DFT results

Calculations on a neutral phosphorus monovacancy (site 1 of 4) in InGa5P6 (Pmm2) (24-atom cell, from the pure elements) with PET-OMat-S (machine-learned potential) yield a formation energy E_f of 3.16 eV.
Calculations on CuAlSSe (Cc) with HLE16 yield a harmonic average of the effective mass of holes over crystal directions of 0.919 mₑ.
With r2SCAN+D3(BJ), we obtain for an isolated sheet of Zr2TiSnTe8 (P2/m) (2 layers) an energy of cleavage of 0.38 J/m^2.
Calculations on sodium nickelate (0 1 0) (P2_1/c) (7.5 Å film) with DFT (PBEsol) yield a magnetic moment per atom of 0.24 Bohr magnetons per atom.
With hybrid DFT (HSE06), we obtain for a neutral rubidium monovacancy in Rb2MnHgCl6 (R-3) (30-atom cell, from the pure elements) (remark: not the ground state; doubtful: it includes the strain energy of another functional's geometry) a formation energy E_f of 5.07 eV.
With DFT (r2SCAN), we obtain for aluminum at the germanium position (site 3 of 3) in ordered Sn0.25Ge0.75 (R-3m) (4.17% Al) an a of 4.169 Å, a cell parameter along the c axis of 41.26 Å, a mean dopant-site bond length (CN = 4) of 2.568 Å and a volume change per atom of 0.132 %.
Calculations on indium at the tungsten position in TiW2NbSe8 (P-6m2) (12.5% In) with DFT-LDA yield a N(E) within ~0.4 eV of EF of 0.508 states/eV per atom.
Calculations on W2V2S2Te5Se (Cm) with HSE06+D3(BJ) yield a N(E) within ~0.4 eV of EF of 0.338 states/eV per atom.
Calculations on Pt2NiPdAu2Ga2 (P4mm) with hybrid DFT (HSE06) yield a calculated bandgap energy of 0.00 eV.
With DFT (r2SCAN), we obtain for N substituting for S in LaCu3S3 (R-3) (1 in 12) an a of 6.684 Å, a cell parameter along the c axis of 19.99 Å, a mean dopant-site bond length (CN = 4) of 2.079 Å and a volume change per atom of -1.578 %.
With hybrid DFT (HSE06), we obtain for indium at the gold position in AuAg3 (I4/mmm) (1 in 8) (remark: doubtful) a substitution energy E_sub of -0.24 eV.
With DFT (PBEsol), we obtain for LaYCu2O4 (P-3m1) a stiffness matrix element C33 of 240.6 GPa, a stiffness matrix element C44 of 11.37 GPa and a Voigt-Reuss-Hill Poisson ratio ν_VRH of 0.387.